Calculated properties

formula	symmetry	case	theory	remark	result
tetragonal Os2RbO6	I41/amd, No. 141	point defect Bi_Os, 1 out of 8	PET-OMat-S (machine-learned potential)	-	energy of substitution 0.70 eV
triclinic Ga5InP6	P1, No. 1	neutral point defect V_P (site 3 of 6), 24-atom simulation cell	PBE	-	calculated occupied-unoccupied gap 0.000 eV
GaLi2PTe	-	(110) film, about 10 Å thick, orientation given in the ordered crystal's axes, with sodium in place of the outermost lithium	PBE	doubtful	electronic density of states near the Fermi level (within about 0.2 eV) 0.128 states/eV per atom
monoclinic Al3PAs2	Cc, No. 9	(010) surface, 11.9 Å slab	revPBE	-	valence band maximum below the vacuum level 5.36 eV
Au	-	(001) film, about 10 Å thick, with Cu for the outermost Au	PBE	-	calculated VBM–CBM gap 0.00 eV
NbS2	-	neutral point defect V_S in a sheet, 36-atom simulation cell	PBE	-	geometric thickness (center to center of the outermost atoms) 3.188 Å; average nearest-neighbor outward relaxation at the defect site 0.251 Å; maximum atomic displacement in the host lattice 0.615 Å
monoclinic ScY2NaS4	C2/m, No. 12	-	r²SCAN	doubtful: it includes the strain energy of another functional's geometry	E_f -2.18 eV atom⁻¹
CaCl2-type CaBr2	Pnnm, No. 58	(001) surface, 8.6 Å slab	HSE06	-	conduction band minimum below the vacuum level 1.99 eV